How well do first-principles methods describe hexagonal ErSi2?

Density: measured: 7.31 g/cm³ (X-ray density) | calculated: r²SCAN 6.69 g/cm³; PBEsol 6.953 g/cm³
Lattice constant c: measured: 4.085 Å (AlB2 type) | calculated: r²SCAN+D3 3.866 Å; BEEF-vdW 3.864 Å; AM05 3.785 Å; HSE06 3.897 Å; PBE0 3.888 Å; optB86b-vdW 3.834 Å; LAK 3.96 Å; MS2 3.89 Å; PBE 3.873 Å; LDA 3.767 Å; vdW-DF2 3.983 Å; PBEsol 3.803 Å; RPBE 3.916 Å; r²SCAN 3.898 Å
Lattice constant a: measured: 3.799 Å (AlB2 type); 3.79 Å (AlB2 type); 3.78 Å (hexagonal) | calculated: r²SCAN+D4 4.042 Å; MS2 4.002 Å; r²SCAN+D3 4.034 Å; optB88-vdW 4.102 Å; PBE+D3 4.047 Å; LDA 4.021 Å; optB86b-vdW 4.086 Å; PBE0 4.049 Å; PBEsol 4.025 Å; PBE 4.09 Å; RPBE 4.125 Å; HSE06 4.051 Å; r²SCAN 4.052 Å; SCAN 4.024 Å